DFT results

Task: estimate the DFT-r2SCAN result for orthorhombic Al5PtTaTi (Pmm2).
Answer: theoretical density 7.451 g/cm3, mean nearest-neighbor separation 2.699 Å, cell length a 3.785 Å, cell length b 3.840 Å, lattice parameter c 8.569 Å and mean Ta-site bond distance (CN = 12) 2.828 Å

Q: What does DFT-PBEsol give for tetragonal ordered MgGe0.5Si0.5N2 (I-4) (remark: doubtful)?
A: The mh* (harmonic average over directions) is 1.378 m_0.

Task: estimate the DFT-HSE06 result for MgSnZn2Te4 (C2/m).
Answer: compression modulus 53 GPa

Q: What does vdW-DF2 give for orthorhombic AuPd2Hf (Fmmm)?
A: The volume is 18.3 Å³ per atom.

Task: estimate the r2SCAN+SOC result for NbMoSi2C4 (P3m1) (at 4 GPa).
Answer: volume 11.8 Å³ per atom

Task: estimate the MACE-MPA-0 (machine-learned potential) result for trigonal Ge2Si (P-3m1).
Answer: volume 22.3 Å³ per atom

Task: estimate the MACE-MPA-0 (machine-learned potential) result for tetragonal Co4Lu3YC4 (I-42m).
Answer: ΔEf -0.39 eV per atom

Task: estimate the DFT-HSE06 result for hexagonal BiTiS2 (P-6m2) (+3.6% shear strain between [11-20] and [0001]).
Answer: magnetization M 0.23 Bohr magnetons per atom

Q: What does PET-MAD-S 1.6 (machine-learned potential) give for orthorhombic GaPd2Pt (Fmmm)?
A: The compression modulus is 168 GPa.

Q: What does DFT-PBEsol give for Cd2Hg3Te5 (R3m)?
A: The G_VRH is 14.02 GPa, the Young's modulus (Voigt–Reuss–Hill average) is 37.83 GPa, the elastic stiffness coefficient c11 is 64.94 GPa, the elastic stiffness coefficient c12 is 32.56 GPa, the elastic stiffness coefficient c13 is 28.06 GPa and the elastic stiffness coefficient c33 is 68.15 GPa.

Task: estimate the DFT-r2SCAN result for Si3C (C2/m) (-1.5% biaxial strain in the (001) plane) (remark: without LO-TO splitting).
Answer: highest-frequency Γ mode without LO–TO splitting 704 1/cm

Q: What does DFT-PBEsol give for orthorhombic Nb2WCN2 (Amm2)?
A: The softest optical mode frequency at q = 0 (negative if unstable) is 223.5 1/cm.